Task: estimate the ωB97M-V//ωB97X-D3(BJ) result for the process e⁻ + CF<sub>3</sub>CN → CF<sub>3</sub>⁻ + CN (DEA, gas phase) (parent molecule: trifluoroacetonitrile) (remark: not checked against measurements).
Answer: thermochemical threshold energy at 0 K 3.27 eV

Q: What does r2SCAN+rVV10 give for Ti_4 supported on single-layer h-BN (most stable isomer lying flat on the surface)?
A: The shortest Ti-Ti distance within the cluster is 2.39 Å, the shortest distance to a surface N atom is 2.17 Å, the net Bader charge on the cluster is 1.75 e, the net Hirshfeld spin moment on the cluster is 1.8 μB and the adhesion energy against the free cluster frozen in this shape (positive if bound) is 3.47 eV.

Task: estimate the RPBE//rev-vdW-DF2 result for the reaction SiIN(CH3)2* → N(CH3)2* + SiI* on Si-terminated C54-TiSi2(111).
Answer: activation barrier from the adsorbed reactant 0.55 eV

Q: What does r2SCAN+rVV10 give for one Au atom on defective free-standing monolayer 1H-MoS<sub>2</sub> (a single V_S in the upper face) under 2% biaxial tension (adatom binding site reached from the lower side)?
A: The Bader charge of Au is 0.10 e, the Hirshfeld moment of Au is 0.03 μB, the net spin moment is 1 μB and the shortest Au-S distance is 2.24 Å.

Task: estimate the RPBE result for a single Au adatom at an A step (with a square microfacet) of Au(111) (remark: the same calculation in r2SCAN+rVV10 missed its lab check on metal adatoms).
Answer: adsorption energy at the step's foot, from the free atom (negative if bound) -2.364 eV

Q: What does DFT (r2SCAN) give for the 10 O atoms (those within 4 Å of the defect) at an O vacancy (charge 0; the missing O was bonded to 1 In, 1 Ga and 1 Zn; nearest metals Zn at 1.6 Å, Ga at 1.8 Å, In at 2.5 Å, Zn at 2.6 Å and In at 3.1 Å) in amorphous InGaZnO4 of low density (5.24 g/cm³) (remark: not checked against measurements; a learned potential made the glass)?
A: The mean initial-state O 1s binding-energy shift (relative to the same atoms without the defect) is -0.20 eV.

Task: estimate the r2SCAN+rVV10 result for Al-substituted polar orthorhombic ZrO<sub>2</sub> with Al on 6.25% of cation sites and 1.56% of the O sites vacant to compensate it (-2% biaxially strained (001) film, disorder represented by a single Zr<sub>30</sub>Al<sub>2</sub>O<sub>63</sub> SQS, concerted polarization flip along the tetragonal pathway) (remark: this method missed its lab check; real films switch at far lower fields).
Answer: intrinsic coercive field from the path's steepest slope (forward) 11.8 MV/cm and intrinsic coercive field from the path's steepest slope (backward) 7.4 MV/cm

Task: estimate the HSE06 (relaxed in HSE06) result for an O vacancy in amorphous In-Ga-Zn oxide (In:Ga:Zn = 2:1:1) (mean over sites) (remark: a learned potential made the glass; not checked against measurements).
Answer: lowest single-hop barrier (charge +2, the vacancy moves) 0.63 eV

Q: What does r2SCAN+rVV10 give for B-doped wurtzite Al<sub>0.67</sub>Sc<sub>0.33</sub>N with B on 16.7% of cation sites (0 GPa, one Al<sub>24</sub>Sc<sub>16</sub>B<sub>8</sub>N<sub>48</sub> quasirandom supercell, spatially uniform +P to −P switching through P6_3/mmc) (remark: not checked against measurements)?
A: The switching barrier is 191.8 meV per formula unit and the energy of the reversed state relative to the start, with the dopants left in place is 30.8 meV per formula unit.

Task: estimate the HSE06 (relaxed in HSE06) result for one F atom replacing one O atom in amorphous In-Ga-Zn oxide (In:Ga:Zn atomic ratio 1:3:2) (O site originally coordinated by Ga (1.84 Å), Zn (1.89 Å) and In (2.16 Å)) (remark: a learned potential made the glass; not checked against measurements; one site in one model; may include the glass's own relaxation; the ion has left its site, so it's more like an interstitial near a neutral vacancy).
Answer: transition level below conduction band (+1/-1) -0.30 eV

Q: What does rev-vdW-DF2 give for an ordered monolayer of the aminosilane C10H16F9NSi (O-H* + R-SiMe2(NMe2) → O-SiMe2R* + HNMe2, R = 1H,1H,2H,2H-perfluorohexyl) on (101)-oriented α-cristobalite SiO<sub>2</sub> with 4.9 × 10¹⁴ single ≡Si-OH groups per cm² (2.45 molecules/nm², 2 per cell)?
A: The number of gauche bonds in the tails is 0 per cell, the mean number of bonds to the surface is 1 per molecule and the mean bond length from the molecule's Si to the surface's O is 1.69 Å.

Q: What does hybrid DFT (HSE06) give for Ge<sub>N</sub> in wurtzite aluminum nitride (space group P6<sub>3</sub>mc, #186) (charge +1, spin 1, about Cs symmetry, nucleus: N with 4 Al at 1.88 to 1.91 Å, 3.24 Å from the atom with the most spin)?
A: The isotropic ¹⁴N hyperfine coupling a is 4.44 MHz, the axial ¹⁴N hyperfine coupling b (A∥ = a + 2b) is 1.26 MHz, the quadrupole coupling eQVzz/h of ¹⁴N is 0.36 MHz, the field-gradient asymmetry η is 0.03, the net spin on the atom (in its Voronoi cell) is 0.050 electrons and the net s spin on the atom (in its PAW sphere) is 0.004 electrons.